First-principles data

Compound, Space group, Method, Result
Zr6BCl14, Cmce, r2SCAN, energy above hull 0.0 meV/atom; cohesive energy 4.84 eV/atom
lanthanum rhodium aluminum germanide La2RhAl4Ge2, I4/mmm, r2SCAN, energy above hull 3 meV/atom; cohesive energy 4.76 eV/atom; states at Fermi level 0.34 per eV per atom; unenhanced Sommerfeld coefficient 7.29 mJ/(mol K²)
Ba6SeS4, Cmcm, r²SCAN+rVV10, energy above hull 61 meV/atom; cohesive energy 4.73 eV/atom; states at Fermi level 0.31 per eV per atom; unenhanced Sommerfeld coefficient 8.0 mJ/(mol K²); density 4.48 g/cm³
iron aluminum boride Fe3Al2B2, P2/m, r2SCAN, energy above hull 3 meV/atom
sodium bismuth nickel oxide Na2BiNi2O6, C2/m, r²SCAN+U, energy above hull 39 meV/atom
barium bismuth fluoride BaBiF6, P42/mcm, r2SCAN, energy above hull 104 meV/atom; cohesive energy 4.14 eV/atom; formation energy with spin-orbit coupling -2.869 eV/atom
cesium indium neptunium iodide CsIn2NpI6, R3, r²SCAN+rVV10, energy above hull 75 meV/atom
Sm3InN, Pm-3m, r2SCAN, energy above hull 0.0 meV/atom
lanthanum gallium nitride La3GaN, Cmcm, r²SCAN+rVV10, energy above hull 52 meV/atom; cohesive energy 5.03 eV/atom; states at Fermi level 0.61 per eV per atom; unenhanced Sommerfeld coefficient 7.15 mJ/(mol K²); density 6.52 g/cm³
LaCeCu2O2Te2, Pm, r2SCAN, energy above hull 12 meV/atom; cohesive energy 5.29 eV/atom; density 7.11 g/cm³; formation energy with spin-orbit coupling -2.046 eV/atom
intermetallic V3MnAl2, P4mm, r2SCAN, energy above hull 36 meV/atom
AgNiPdO4, Imma, r²SCAN+U, energy above hull 34 meV/atom
lanthanum nickel ruthenium arsenide La2Ni3RuAs4, P-4m2, r2SCAN, energy above hull 47 meV/atom
manganese mononitride (MnN), P63/mmc, r2SCAN, energy above hull 11 meV/atom; cohesive energy 4.59 eV/atom; states at Fermi level 0.26 per eV per atom; unenhanced Sommerfeld coefficient 1.22 mJ/(mol K²); density 5.34 g/cm³
Ca5Ge2Sb2, Cmce, r²SCAN+rVV10, energy above hull 77 meV/atom; states at Fermi level 0.21 per eV per atom; unenhanced Sommerfeld coefficient 4.41 mJ/(mol K²)
In14SnSb, Amm2, r2SCAN, energy above hull 60 meV/atom
intermetallic Sm11Ni4In9, Cmmm, r2SCAN, energy above hull 0.0 meV/atom
intermetallic Sc4HfZr3, Pmn21, r2SCAN, energy above hull 28 meV/atom
Rb8I3Br4, C2/m, r²SCAN+rVV10, energy above hull 36 meV/atom; cohesive energy 2.84 eV/atom; density 3.24 g/cm³; formation energy with spin-orbit coupling -1.700 eV/atom
NpI2Br, C2/m, r²SCAN+rVV10, energy above hull 82 meV/atom
chromium manganese ruthenium germanide CrMnRuGe, I-4m2, r2SCAN, energy above hull 40 meV/atom; cohesive energy 4.41 eV/atom; states at Fermi level 0.39 per eV per atom; unenhanced Sommerfeld coefficient 3.64 mJ/(mol K²); density 8.51 g/cm³
Cr5Rh6Ir, Immm, r2SCAN, energy above hull 7 meV/atom
Hf5Zn4In, P4/mmm, r2SCAN, energy above hull 46 meV/atom
intermetallic Nb3MoMn8, P1, r2SCAN, energy above hull 47 meV/atom
V6ZnAl5, Immm, r2SCAN, energy above hull 10 meV/atom
cesium bismuth fluoride Cs3BiF7, Cm, r2SCAN, energy above hull 42 meV/atom; cohesive energy 3.63 eV/atom; density 4.81 g/cm³; formation energy with spin-orbit coupling -2.630 eV/atom
HfIn2Ga, I4/mmm, r2SCAN, energy above hull 50 meV/atom
intermetallic MgZnIn14, P4/mmm, r2SCAN, energy above hull 51 meV/atom
intermetallic TiNb4Mn5, P4/mmm, r2SCAN, energy above hull 56 meV/atom
MnOF2, P-1, r²SCAN+U+rVV10, energy above hull 165 meV/atom; density 2.92 g/cm³
yttrium aluminum germanide Y3Al2Ge2, Immm, r2SCAN, energy above hull 11 meV/atom; cohesive energy 4.70 eV/atom; states at Fermi level 0.39 per eV per atom; unenhanced Sommerfeld coefficient 6.44 mJ/(mol K²)
PuV3O9, C2/c, r²SCAN+U, energy above hull 35 meV/atom